{"formula": "an extra C atom in amorphous Ru50Ta50", "case": "in one cell, at the highest saddle of the easiest endless path, with nearby atoms Ru 1.92, Ru 2.05, Ta 2.07, Ta 2.16 Å away", "xc": "r²SCAN", "remark": "a learned potential made the glass", "imaginary vibrational frequency of C in the fixed host (lowest of three modes) [cm⁻¹]": 229, "intermediate of the three vibrational eigenfrequencies of the C atom in a static host [cm-1]": 626, "C vibrational frequency (frozen host, highest of three modes) [cm-1]": 823}